Simulation summary

compound, symmetry, theory, E_form [eV/atom]
Rh3In2Se2, "R-3m, rhombohedral", r2SCAN, -0.52
YRu2AlC, "Cmcm, orthorhombic", r2SCAN, -0.49
RhAuZn2, P4/mmm, r2SCAN, -0.38
Li2V2F7, P-1, r²SCAN+U, -3.09